DD-PBE0 on HSE06 geometries predicts that vanadium on the Al site in α-aluminum(III) oxide (R-3c, No. 167) (charge +1, spin 1/2, about C1 symmetry, nucleus: Al with 6 O at 1.84 to 1.98 Å, 3.55 Å from the atom with the most spin) (remark: the isotropic part lacks core polarization) has an isotropic component of the aluminum-27 hyperfine interaction of 6.78 MHz and a ²⁷Al anisotropic hyperfine constant b (A∥ = a + 2b) of 1.00 MHz.